rev-vdW-DF2//r2SCAN+rVV10 run on wurtzite CoO(0001) with 5.7 bridging OH per nm² (a model of cobalt's native oxide), reaction O-[C3H9Si]* + HfCl4 → O-HfCl3* + [C3H9Si]Cl at a full inhibitor layer of (dimethylamino)trimethylsilane (bound by SiMe3(NMe2) + H* → SiC3H9* + C2H7N; 2.8 per nm²), 1.40 nm² cell (remark: not checked against measurements; other bonds change too; this method nearly closes the oxide's gap) finished: overall reaction energy, separated reactants to separated products = -1.40 eV
transition-state theory on r2SCAN+rVV10 run on a-SiO2 slab with 4.1 surface OH per nm², reaction O-H* + Ta(NtBu)(NMe2)3 → O-Ta(NtBu)(NMe2)2* + HNMe2 (Ta(NtBu)(NMe2)3 = (tert-butylimido)tris(dimethylamido)tantalum) at a full inhibitor layer of (dimethylamino)trimethylsilane (bound by SiMe3(NMe2) + H* → SiC3H9* + C2H7N; 2.8 per nm²), supercell area 1.45 nm², p_gas = 10 Pa (remark: not checked against measurements; from a constrained structure, not a true saddle; one patch of a glass that a learned potential made; the slab has a lower form; with estimated vibrations) finished: Arrhenius activation energy referenced to the adsorbed state at 250 °C = 1.96 eV, log₁₀ of the Arrhenius prefactor for the surface reaction starting from the adsorbed state, in s⁻¹, at 250 °C = 11.7, log k (base 10, k in s⁻¹) for the surface reaction from the adsorbed state at 250 °C = -7.2, lg(k_rev/s⁻¹), T = 250 °C = 5.6, log10 of the reactive sticking probability at 250 °C = -21.5
transition-state theory on optB88-vdW//r2SCAN+rVV10 run on hydroxylated monoclinic ZrO2(-111), with 4.5 bridging OH per nm², carrying the product of O-H* + Ru(PhEt)(Et-chd) → O-Ru(PhEt)(Et-chd·H)*, reaction Ru(PhEt)(Et-chd·H)* + H2 → Ru(Et-chd·H)(H2)* + PhEt (with further changes of bonds, with the co-reactant's H-H bond parted), supercell area 1.33 nm², p_gas = 10 Pa (remark: not checked against measurements; a lower path may exist; an unconfirmed saddle; other bonds change too; the saddle may be that of another motion; with estimated vibrations) finished: log10 of the net turnover frequency in s⁻¹ at 150 °C, neglecting competing reactions = -12.0, log10 of the net turnover frequency in s⁻¹ at 250 °C, neglecting competing reactions = -9.2, log10 of the net turnover frequency in s⁻¹ at 350 °C, neglecting competing reactions = -7.3, log10 of the net turnover frequency in s⁻¹ at 450 °C, neglecting competing reactions = -6.0
transition-state theory on ωB97M-V//r2SCAN+rVV10 run on amorphous WO3 with 4.1 OH per nm² (a model of tungsten's native oxide), reaction O-H* + HfCl4 → O-HfCl3* + HCl at a full inhibitor layer of butylphosphonic acid (bound by BuPO3H2 + OH* → PC4H10O3* + H2O; 1.4 per nm²), less one molecule per cell,, 1.46 nm² cell, gas at 10 Pa (remark: not checked against measurements; one patch of a glass that a learned potential made; with estimated vibrations) finished: log10 of the net turnover frequency in s⁻¹ at 150 °C, neglecting competing reactions = 4.1, log10 of the net turnover frequency in s⁻¹ at 250 °C, neglecting competing reactions = 4.1, log10 of the net turnover frequency in s⁻¹ at 350 °C, neglecting competing reactions = 3.8
transition-state theory on rev-vdW-DF2//r2SCAN+rVV10 run on a-HfO2 slab with 6.7 surface OH per nm², reaction Hf(NEtMe)4 → HfC12H32N4(H)* (in which the surface's O-H bond parts, with what it took from the surface in brackets; Hf(NEtMe)4 = tetrakis(ethylmethylamido)hafnium) at a full inhibitor layer of acetylacetone (enol) (bound by Hacac + OH* → C5H7O2* + H2O; 3.3 per nm²), supercell area 1.19 nm², p_gas = 10 Pa (remark: not checked against measurements; a product has no bond to the surface, and might desorb; crowded by its periodic images; one patch of a glass that a learned potential made; the product can fall back, so it assumes a further step that takes 1 s; with estimated vibrations) finished: log10 of the net turnover frequency in s⁻¹ at 150 °C, neglecting competing reactions = -28.6, log10 of the net turnover frequency in s⁻¹ at 250 °C, neglecting competing reactions = -26.6, log10 of the net turnover frequency in s⁻¹ at 350 °C, neglecting competing reactions = -25.3
transition-state theory on r2SCAN+rVV10 (no better than guessing on published processes) run on bare ruthenium(0001) versus amorphous SiO2, OH coverage 4.1 nm⁻², initial uptake of bis(1-dimethylamino-2-propoxo)copper with no inhibitor, precursor gas at 10 Pa (remark: this method missed its lab check on sticking probabilities; first steps on ideal surfaces, not a film's selectivity; one patch of a glass that a learned potential made; the slab has a lower form; this approach missed its lab check on selectivity; uptake on Ru(0001) may be too high) finished: lg of the substrate-to-substrate uptake rate ratio, Ru(0001) divided by SiO2, T = 150 °C = 0.0, lg of the substrate-to-substrate uptake rate ratio, Ru(0001) divided by SiO2, T = 250 °C = 0.0, lg of the substrate-to-substrate uptake rate ratio, Ru(0001) divided by SiO2, T = 350 °C = 0.0
optB88-vdW//r2SCAN+rVV10 run on clean TiN(100), Mo(CO)6 adsorbed on a full inhibitor layer of trichloro(propyl)silane (bound by Si(nPr)Cl3 → SiC3H7Cl2* + Cl*; 1.7 per nm²), less one molecule per cell,, 1.78 nm² supercell (remark: not checked against measurements; its electronic state is in doubt) finished: energy of molecular adsorption, with negative values meaning bound = -1.34 eV
HSE06-D3(BJ)//r2SCAN+rVV10 run on (2×1)-reconstructed Si0.5Ge0.5(100) with each dimer atom capped by one Cl, reaction Cl* + Si3H8 → SiH3* + SiH2(SiH3)Cl, 1.22 nm² supercell (remark: r2SCAN+rVV10 missed its lab check on barriers; a lower path may exist; one random arrangement of the alloy) finished: activation energy Ea referenced to the adsorbed state = 1.84 eV, transition-state energy relative to the separated reactants = 1.41 eV
RPBE//r2SCAN+rVV10 run on θ-TaN(0001) (full NH layer at the lattice positions of the next N), reaction Mo(CO)6 → Mo(CO)5* + CO, 0.89 nm² supercell (remark: r2SCAN+rVV10 missed its lab check on barriers; a structure isn't fully relaxed; its electronic state is in doubt) finished: activation energy Ea referenced to the adsorbed state = 1.52 eV, transition-state energy relative to the separated reactants = 1.79 eV
transition-state theory on optB88-vdW//r2SCAN+rVV10 run on clean (111) surface of copper, reaction Hf(NMe2)4 → Hf(NMe2)3* + NMe2* (Hf(NMe2)4 = tetrakis(dimethylamido)hafnium) at a full inhibitor layer of octylphosphonic acid (bound by OctPO3H2 → PC8H18O3* + ½ H2; 5.4 per nm²), supercell area 1.48 nm², p_gas = 10 Pa (remark: not checked against measurements; a surface atom is drawn up, over an unknown barrier; from a constrained structure, not a true saddle; its electronic state is in doubt; the final products' energy is unknown; the inhibitors move aside, over an unknown barrier; with estimated vibrations) finished: log10 of the net turnover frequency in s⁻¹ at 150 °C, neglecting competing reactions = -49.0, log10 of the net turnover frequency in s⁻¹ at 250 °C, neglecting competing reactions = -40.7, log10 of the net turnover frequency in s⁻¹ at 350 °C, neglecting competing reactions = -35.0
r2SCAN+rVV10 run on clean (110) surface of molybdenum, reaction MoO2Cl2 → MoO2Cl2* (between the inhibitors) at a full inhibitor layer of hexanethiol (bound by HexSH → C6H13S* + ½ H2; 5.9 per nm²), 1.54 nm² supercell (remark: not checked against measurements; other bonds change too; the inhibitors move aside, over an unknown barrier) finished: ΔE_rxn (separated reactants → adsorbed products) = -2.88 eV
HSE06-D3(BJ)//r2SCAN+rVV10 run on non-crystalline Si3N4 with areal densities of 4.3 F and 4.3 NH per square nanometre, reaction F* + Hf(NEtMe)4 → NEtMe* + HfF(NEtMe)3 (Hf(NEtMe)4 = tetrakis(ethylmethylamido)hafnium), 1.16 nm² supercell (remark: not checked against measurements; its edge-sharing tetrahedra may be unusually reactive; one patch of a glass that a learned potential made; the slab has a lower form) finished: ΔE_rxn (separated reactants → adsorbed products) = -1.68 eV, overall reaction energy, separated reactants to separated products = -0.56 eV, desorption energy of the gaseous by-product = 1.12 eV